Q: What does r²SCAN give for YRuSi3 in I4mm?
A: The mean Bader charge on yttrium atoms is 1.74 e, the mean Bader charge on ruthenium atoms is -1.77 e and the mean Bader charge on silicon atoms is 0.01 e.

Task: estimate the r²SCAN result for Au6InSb in P4/mmm.
Answer: mean Bader charge on gold atoms -0.24 e, mean Bader charge on indium atoms 0.95 e and mean Bader charge on antimony atoms 0.51 e

Q: What does r²SCAN+rVV10 give for C6H4O2NCl (nitrochlorobenzene) in P-1?
A: The mean Bader charge on carbon atoms is 0.49 e, the mean Bader charge on hydrogen atoms is 0.25 e, the mean Bader charge on oxygen atoms is -1.23 e, the mean Bader charge on nitrogen atoms is -1.33 e and the mean Bader charge on chlorine atoms is -0.17 e.

Q: What does r²SCAN give for Y2PdAl in Fm-3m?
A: The mean Bader charge on yttrium atoms is 1.56 e, the mean Bader charge on palladium atoms is -1.75 e and the mean Bader charge on aluminum atoms is -1.37 e.

Q: What does r²SCAN give for Fe5Ni2Ir in I4/mmm?
A: The mean Bader charge on iron atoms is 0.36 e, the mean Bader charge on nickel atoms is -0.29 e and the mean Bader charge on iridium atoms is -1.22 e.

Q: What does r²SCAN give for MoP (molybdenum phosphide) in P-6m2?
A: The mean Bader charge on molybdenum atoms is 0.80 e and the mean Bader charge on phosphorus atoms is -0.80 e.

Task: estimate the r²SCAN+rVV10 result for C12H10N2NiO4 in C2/c.
Answer: mean Bader charge on nitrogen atoms -1.32 e, mean Bader charge on hydrogen atoms 0.10 e, mean Bader charge on nickel atoms 1.31 e, mean Bader charge on carbon atoms 0.44 e and mean Bader charge on oxygen atoms -1.24 e

Q: What does r²SCAN give for Ir3Sn4 in R-3m?
A: The mean Bader charge on iridium atoms is -1.06 e and the mean Bader charge on tin atoms is 0.80 e.

Q: What does r²SCAN give for LiBaLaS3 in Pnma?
A: The mean Bader charge on lithium atoms is 0.87 e, the mean Bader charge on barium atoms is 1.47 e, the mean Bader charge on lanthanum atoms is 1.94 e and the mean Bader charge on sulfur atoms is -1.43 e.

Q: What does r²SCAN give for V4Rh5In in P4/mmm?
A: The mean Bader charge on vanadium atoms is 1.13 e, the mean Bader charge on rhodium atoms is -1.00 e and the mean Bader charge on indium atoms is 0.48 e.

Task: estimate the r²SCAN result for ScPd4Au in Cmmm.
Answer: mean Bader charge on scandium atoms 1.69 e, mean Bader charge on palladium atoms -0.27 e and mean Bader charge on gold atoms -0.60 e

Q: What does r²SCAN give for Ca2Au9Zn3 in C222?
A: The mean Bader charge on calcium atoms is 1.48 e, the mean Bader charge on gold atoms is -0.52 e and the mean Bader charge on zinc atoms is 0.57 e.